Simulation summary

r²SCAN+rVV10 gives triclinic C30H22N4O8 (No. 2) a C45 of -7.3 GPa, a C46 of 1.9 GPa and a C56 of -3.6 GPa.
r²SCAN gives monoclinic Sn3PdSr3 (No. 12) a C44 of 31.1 GPa, a C55 of 24.9 GPa, a C66 of 20.8 GPa, a C15 of -3.1 GPa, a C25 of 4.6 GPa and a C35 of -1.3 GPa.
r²SCAN+U predicts that monoclinic CoSrBaO4 (No. 11) has a C11 of 97.5 GPa, a C12 of 29.8 GPa, a C13 of 54.5 GPa, a C22 of 70.7 GPa, a C23 of 38.8 GPa and a C33 of 139 GPa.
r²SCAN+rVV10 gives triclinic C8H14F2O5 (No. 2) a C44 of 8.0 GPa, a C55 of 8.0 GPa, a C66 of 6.9 GPa, a C14 of 2.2 GPa, a C15 of 0.9 GPa and a C16 of 3.0 GPa.
r²SCAN gives V5Mn4Rh (P4/mmm) a C11 of 207 GPa, a C12 of 57.5 GPa, a C13 of 67.4 GPa, a C33 of 182 GPa, a C44 of 93.4 GPa and a C66 of 86.4 GPa.
r²SCAN+rVV10 gives monoclinic Cs2SiS3 (No. 12) a C11 of 35.3 GPa, a C12 of 7.0 GPa, a C13 of 14.3 GPa, a C22 of 41.6 GPa, a C23 of 8.9 GPa and a C33 of 41.7 GPa.
r²SCAN gives tetragonal InMnTi2 (No. 123) a C11 of 146 GPa, a C12 of 46.8 GPa, a C13 of 71.8 GPa, a C33 of 138 GPa, a C44 of 61.0 GPa and a C66 of 67.2 GPa.
r²SCAN predicts that orthorhombic InLa5 (No. 65) has a C11 of 50.5 GPa, a C12 of 15.8 GPa, a C13 of 25.4 GPa, a C22 of 37.4 GPa, a C23 of 20.7 GPa and a C33 of 45.0 GPa.
r²SCAN+rVV10 gives tetragonal Bi3SnZnLa2 (No. 115) a C11 of 102 GPa, a C12 of 43.2 GPa, a C13 of 40.4 GPa, a C33 of 66.8 GPa, a C44 of 29.5 GPa and a C66 of 50.1 GPa.
r²SCAN+U gives MnGaIrO6 (C2/c) a C46 of -2.8 GPa.
r²SCAN+U predicts that monoclinic V2MnO6 (No. 12) has a C44 of 50.7 GPa, a C55 of 28.6 GPa, a C66 of 24.2 GPa, a C15 of -23.6 GPa, a C25 of 11.6 GPa and a C35 of -27.6 GPa.
r²SCAN predicts that tetragonal CuPd14Mn (No. 123) has a C11 of 278 GPa, a C12 of 94.4 GPa, a C13 of 156 GPa, a C33 of 222 GPa, a C44 of 84.2 GPa and a C66 of 30.9 GPa.
r²SCAN gives K3LiIrO4 (C2/c) a C44 of 16.4 GPa, a C55 of 30.5 GPa, a C66 of 12.4 GPa, a C15 of 15.2 GPa, a C25 of -10.4 GPa and a C35 of 1.4 GPa.
r²SCAN+U predicts that monoclinic CeKP4O12 (No. 4) has a C46 of -2.7 GPa.
r²SCAN predicts that tetragonal Cr4WV3 (No. 123) has a C11 of 359 GPa, a C12 of 81.5 GPa, a C13 of 82.1 GPa, a C33 of 322 GPa, a C44 of 53.0 GPa and a C66 of 62.6 GPa.
r²SCAN gives hexagonal PtV3Ta2 (No. 194) a C11 of 359 GPa, a C12 of 167 GPa, a C13 of 157 GPa, a C33 of 430 GPa and a C44 of 99.8 GPa.
r²SCAN predicts that G-phase Co16Sc6Si7 has a C11 of 307 GPa, a C12 of 88.3 GPa and a C44 of 88.1 GPa.
r²SCAN predicts that cubic NiCo3Si8 (No. 221) has a C11 of 269 GPa, a C12 of 157 GPa and a C44 of 115 GPa.
r²SCAN gives monoclinic Pt4NiLa7 (No. 8) a C11 of 83.7 GPa, a C12 of 49.8 GPa, a C13 of 39.6 GPa, a C22 of 89.1 GPa, a C23 of 38.3 GPa and a C33 of 72.6 GPa.
r²SCAN gives rhombohedral IrLiF6 (No. 148) a C15 of 1.6 GPa.
r²SCAN gives orthorhombic Sn2NiCa2 (No. 59) a C11 of 107 GPa, a C12 of 46.2 GPa, a C13 of 31.0 GPa, a C22 of 88.2 GPa, a C23 of 29.1 GPa and a C33 of 99.4 GPa.
r²SCAN gives Bi3InTa4O16 (P1) a C45 of 2.2 GPa, a C46 of -1.8 GPa and a C56 of -1.3 GPa.
r²SCAN gives Sr7Ca3 (C2/m) a C11 of 21.3 GPa, a C12 of 12.3 GPa, a C13 of 9.0 GPa, a C22 of 17.2 GPa, a C23 of 11.9 GPa and a C33 of 21.1 GPa.
r²SCAN predicts that orthorhombic Li9Ge4 (No. 63) has a C44 of 23.7 GPa, a C55 of 23.6 GPa and a C66 of 25.7 GPa.